Calculated properties

Formula & Space group & Method & Remark & Result \\
\hline
Cu4SnO4 & P42/nmc & r2SCAN+rVV10 & - & density ρ 4.57 g/cm³; energy relative to the most stable decomposition products 373 meV/atom; atomization energy per atom 4.12 eV/atom \\
Y₄N₂Se₂S & C2/m & AFQMC on cohesion (against r2SCAN) & - & AFQMC correction to the cohesive energy 0.13 eV/atom \\
VCrGaN & Pmma & r²SCAN & - & net magnetic moment μ 0.00 μ_B/atom \\
CoGeMo2Se6 & P1 & r2SCAN+rVV10 & - & calculated VBM–CBM gap 0.08 eV \\
GeSe₂ & P4₂/nmc & r2SCAN+rVV10 & - & mean atomic volume 25.6 Å³/atom \\
Co₂InAlO₆ & Fdd2 & r2SCAN+U & - & mean atomic volume 10.2 Å³/atom \\
Zn₂As₂O₇ & C2/m & HSE & - & calculated VBM–CBM gap 4.17 eV \\
Mn₅AgGe₄ & R3̄ & r²SCAN & the magnetic order is undecided & highest magnetic moment on any atom 3.48 Bohr magnetons; μ_0M_s 1.18 T; absolute spin polarisation at the Fermi level 15 %; E(lowest non-FM order) − E(FM) 1 meV per magnetic atom \\
MnRu₃Ge₆ & Pcc2 & r²SCAN & - & formation energy from the elements -0.20 eV/atom \\
ZnHfN & I4/mmm & r²SCAN & - & formation energy from the elements -0.97 eV/atom \\
NO2 & Pnma & HSE & - & calculated smallest valence-to-conduction band separation at the same k-point 3.06 eV \\
Sr₃Nb₂CS₄ & Cmcm & r²SCAN & - & density ρ 4.20 g/cm³; energy relative to the most stable decomposition products 83 meV/atom; atomization energy per atom 5.55 eV/atom; density of states at the Fermi level 0.17 per eV per atom \\